Calculated properties

r2SCAN gives Cu interstitial at the In core of the perfect 60° dislocation in InP (indium monophosphide) [F-43m, No. 216] (Burgers vector 1/2⟨110⟩, line along ⟨110⟩, glide plane (111), core structure: glide set, with a 5/7 ring and a single period, one defect per 16.7 Å of line) a distance from Cu to its nearest atom (at the core, charge +1) of 2.19 Å, a Löwdin charge of Cu (at the core, charge +1) of 0.72 e, a distance of its best site from the core's centre (charge +1) of 3.3 Å and an excess Voronoi volume of its best site in the clean core (charge +1) of 10.1 %.